DFT results

According to LDA, neutral interstitial nitrogen (N_i) in Sc3ZnO in P6_3/m (supercell of 30 atoms) has a N(E) within ~0.4 eV of EF of 0.772 states/eV per atom.
According to r²SCAN+D3(BJ), a vanadium dopant on a tungsten site in ordered W0.5Mo0.5S2 in Amm2 (doped with 25% vanadium) has an a-axis length of 3.184 Å, a cell parameter along the b axis of 12.27 Å, a unit-cell parameter c of 5.495 Å, a mean dopant-site bond length (CN = 6) of 2.349 Å and a per-atom volume change ΔV/V0 of -1.702 %.
According to PBEsol, Ti2Co3Al(100) in Cmmm (4.1 Å thick) has an E_vac − EF of 4.42 eV.
At the r2SCAN level, P substituting for Te (site 6 of 6) in Cd3Hg2ZnTe6 in P1 (1 in 18) shows an a-axis length of 4.539 Å, a cell parameter along the b axis of 9.112 Å, a unit-cell parameter c of 10.22 Å, a mean dopant-site bond length (CN = 4) of 2.467 Å and a per-atom volume change ΔV/V0 of -2.058 %.
At the HSE06 level, Sc4PdGa3(110) in P4/mmm (7.0 Å thick) shows a N(E) within ~0.2 eV of EF of 0.715 states/eV per atom.
At the MACE-MPA-0 (machine-learned potential) level, CsCo2P2 in I4/mmm shows a lowest zone-centre optic mode frequency (negative when imaginary) of 35.11 cm^-1.
According to HISS, ZnSiO3(001) in Pnma (9.6 Å thick) has a calculated Eg of 5.47 eV.
According to PET-OMAD-S+D3(BJ) (machine-learned potential), LaPSe in Pnma has a bulk modulus B of 53 GPa.
At the MACE-MPA-0 (machine-learned potential) level, Sr2PdNiAs4 in Pm shows a volume per atom of 21.3 A^3/atom.
At the LDA level, a sheet of AgPbI3 in Cmc2_1 (thickness 1 layer) shows an electron affinity (EA) of 4.01 eV.
At the PBEsol level, ordered W1.5Mo0.5Cr in P4/mmm shows a formation energy of 0.05 eV/atom.
At the PBEsol level, Sc2Pd2Ga(100) in Immm (6.4 Å thick) shows a surface energy σ of 1.64 J m⁻².
According to r²SCAN0, Na2LaReN4 in C2 has a calculated Eg of 3.56 eV.
According to OFR2, TiMnFeCo in F-43m (remark: doubtful) has a net magnetic moment μ of 1.05 μB/atom.
At the r2SCAN level, a sodium dopant on a germanium site (NaGe) (site 1 of 3) in CaGe2O5 in P-1 (1-in-8 replacement) shows a substitution energy of 6.59 eV.
At the HISS level, a neutral Zr interstitial in LaY14Zr in P4/mmm (32-atom cell) shows a N(E) within ~0.4 eV of EF of 1.177 states/eV per atom.
According to PBEsol, a neutral Cd-on-Co antisite in CdCoC2O6 in R-3 (40-atom cell) has an average nearest-neighbor outward relaxation at the defect site of 0.141 Å and a maximum displacement of a host atom from its unrelaxed position of 0.158 Å.
According to EAM (force field), TiTaWAl in F-43m has a bulk modulus B of 154 GPa.
According to PBEsol, ZrNi6Ge6 in P-31m has a N(E) within ~0.4 eV of EF of 0.625 states/eV per atom.
According to r2SCAN, LaPtSbO6(11-20) in P312 (10.5 Å thick) has a calculated Eg of 1.05 eV.
According to rev-vdW-DF2, Hf2Si in P-62m has a N(E) within ~0.4 eV of EF of 0.520 states/eV per atom.
According to PBEsol, YMn2Si(11-20) in R3m (7.7 Å thick) (remark: doubtful) has a surface energy σ of 2.14 J m⁻².
According to r²SCAN-L, Ta4Pd in Fmmm has a volume per atom of 17.5 A^3/atom.
At the LAK level, AlB2-type TaB2 shows a N(E) within ~0.4 eV of EF of 0.308 states/eV per atom.
At the PET-MAD-S 1.6 (machine-learned potential) level, Al substituting for Sn (9-fold site) in Ca2NiSn2 in C2/m (1 in 12) shows a substitution energy of 0.96 eV.
At the r²SCAN+rVV10 level, Cd substituting for Sb in Mn2Pd4SnSb in R-3m (1 in 4) shows a substitution energy of -0.10 eV.
At the LDA level, a tin dopant on an yttrium site (SnY) in YInSe2 in R-3m (1-in-7 replacement) shows a calculated largest eigenvalue gap in the neighborhood of the Fermi level of 0.603 eV and a calculated occupied-unoccupied gap of 0.000 eV.
According to r2SCAN, the (100) surface of Pb2AuI7 in P-1 (12.9 Å film) has a calculated Eg of 1.13 eV.
At the HSE06 level, TiPt2Zn2 in C2/m shows a calculated Eg of 0.00 eV.
At the r2SCAN level, an antimony dopant on a tellurium site (SbTe) in a sheet of Te2As2Se (1-in-24 replacement) shows a mean dopant-site bond length (CN = 3) of 2.710 Å.
At the r2SCAN level, a neutral missing tellurium atom (VTe) (site 5 of 5) in La4BiTe7 in P-4m2 (supercell of 24 atoms) shows a N(E) within ~0.4 eV of EF of 0.296 states/eV per atom.
According to N12, Hf2RuAl3 in R-3m has a N(E) within ~0.4 eV of EF of 0.781 states/eV per atom.